When an In atom (neighbours O at 2.06, 2.12, 2.20 and 2.21 Å; H at 1.79 Å; nearest metal Zn at 3.25 Å; 1.79 Å from the defect) at an O vacancy holding one H (charge +1; as H on metal; the missing O was bonded to 4 In; nearest metals In at 2.1 Å, In at 2.2 Å, In at 2.4 Å, In at 2.8 Å and Zn at 3.7 Å) in amorphous indium zinc oxide with an atomic In:Zn ratio of 2:1 is calculated with r2SCAN (remark: not checked against measurements; a learned potential made the glass; the structure isn't a minimum in HSE06; without the cell's charged background, about 0.2 eV higher per unit of positive charge; with the core hole its sign may differ), the initial-state chemical shift of the In 1s binding energy from its mean in the defect-free film is 0.32 eV and the initial-state contribution to the In 1s binding energy shift, referenced to the same atom with no defect present is 0.32 eV.
When an F atom (in F5W; bonded to W, and to Rh of the surface; one of 2 alike) of the adsorbed product of the step WF6 → WF5* + F* on bare Rh(111) (coverage 1.01 per nm²) is calculated with RPBE ΔSCF on r2SCAN+rVV10 geometries (remark: its lab check passed, but had no case like this; the product may have lower forms), the F 1s BE (vs. E$_F$, one-point calibration to experiment) is 684.00 eV.
When a P-on-Ga antisite in GaP (charge +1, spin 1/2, about C3v symmetry, nucleus: P with 3 Ga at 2.34 to 2.35 Å and 1 P at 2.57 Å, with the most spin) is calculated with r2SCAN on HSE06 geometries, the atomic spin population (Voronoi partitioning) is 0.384 electrons.
We ran HSE06 on Ba on Hf's site next to W on Hf's site in monoclinic HfO2 (P21/c) (charge -1, spin 1/2, about C1 symmetry, nucleus: Ba with 8 O at 2.36 to 3.36 Å, part of the defect, 3.69 Å from the atom with the most spin) (remark: the isotropic part lacks core polarization) and found that its isotropic ¹³⁷Ba hyperfine coupling a is -2.73 MHz and its anisotropic ¹³⁷Ba hyperfine parameter b (A∥ = a + 2b) is -0.85 MHz.
We ran r2SCAN on Mn diffusion via vacancies in VN (P-6m2) (V-site substitutional–vacancy pair, vacancy also on the V site) (remark: this method missed its lab check) and found that its extrinsic diffusion activation energy (fixed vacancy concentration) is 2.12 eV.
We ran PBEsol on Ta substituting for Co at the Σ11 (113)[1-10] symmetric tilt grain boundary in fluorite CoSi$_2$ (GB solute coverage = 1.07 atoms nm⁻²) (remark: not checked against measurements) and found that its segregation energy relative to the equivalent site in bulk CoSi$_2$ (negative if bound), most stable site is -1.50 eV.
We ran RPBE on Fe at the Mo/β-Si$_3$N$_4$ coincidence phase boundary, (110) plane of Mo against (0001) plane of β-Si$_3$N$_4$ (one solute per 1.05 nm² of interface, lattice-matched at 15:2 surface cells with a 19.5° twist, mismatch strain of 3.6% and 1.5% taken up by Si$_3$N$_4$) (remark: the same calculation in r2SCAN missed its lab check; an idealized interface, with no sites tried inside the Si3N4; the fracture surfaces are metastable; the parted face has a broken bond, near which the guest sits; includes a transfer of charge that parted faces wouldn't have) and found that its Rice-Wang ΔW$_{sep}$ per solute, solute retained on the cleaved Si$_3$N$_4$ surface (< 0 embrittling) is -0.23 eV.
When a metal with a share of the trapped electrons at an O vacancy holding one H (charge -1; with two electrons trapped on metals) in amorphous gallium zinc oxide with an atomic Ga:Zn ratio of 1:1 is calculated with HSE06 ΔSCF on r2SCAN geometries (remark: not checked against measurements; a learned potential made the glass; without the cell's charged background, about 0.2 eV higher per unit of positive charge; some sites may ionize in a larger cell; some sites aren't minima in HSE06; some sites include a lasting rearrangement of the glass), the avg. ΔBE(Zn 2p) (23 Zn sites, vs. mean Zn BE of the defect-free film) is -0.16 eV, the Zn 2p BE shift vs. the defect-free film's Zn mean (lowest of 23 Zn sites) is -0.81 eV, the maximum ΔE$_B$(Zn 2p) over 23 Zn-occupied sites, referenced to the mean for Zn in the defect-free film is 0.59 eV, the mean shift in Zn 2p core-electron binding energy (ΔCEBE) across the 4 sites whose first coordination shell is 2 O, measured from the Zn average in the defect-free film is 0.26 eV and the mean shift in Zn 2p core-electron binding energy (ΔCEBE) across the 18 sites whose first coordination shell is 3 O, measured from the Zn average in the defect-free film is -0.26 eV.